r²SCAN+rVV10 gives C2H3BF4LiN [P21/c] an electron mass within layers of 10 m_e, an electron density of states mass of 10 m_e, an effective density of conduction states at 300 K of 8.3e+20 per cm³, a distance to the next conduction band of 0.00 eV, a hole mass of 17 m_e and a hole mass within layers of 18 m_e.

r²SCAN+rVV10 gives ordered SnSe0.5S0.5 [P21/m] an electron mass within layers of 0.23 m_e, an electron density of states mass of 0.52 m_e, an effective density of conduction states at 300 K of 9.4e+18 per cm³, a distance to the next conduction band of 0.69 eV, a hole mass of 0.38 m_e and a hole mass within layers of 0.27 m_e.